We ran RPBE//r²SCAN+rVV10 on the reaction SiH4(g) + Cl* → SiH3* + HCl(g) (exchange with a surface group; the two bonds swap partners) at a surface Si atom that is rebonded to a step on Cl-covered Si(001)-2×1 with rebonded SB steps (4.73 nm² cell) (remark: not checked against measurements) and found that its activation barrier (from the adsorbed state) is 2.17 eV, its transition-state energy (relative to the separated reactants) is 2.42 eV, its reverse barrier (from the adsorbed products) is 1.10 eV and its overall barrier (largest rise from any state to a later one, desorption included) is 2.42 eV. We ran ωB97M-V//ωB97X-D3(BJ) on the gas-phase dissociation InMe2(hfac) → InMe(hfac) + CH3 (hfac: hexafluoroacetylacetonato) (remark: not checked against measurements) and found that its bond dissociation energy at 0 K is 2.86 eV.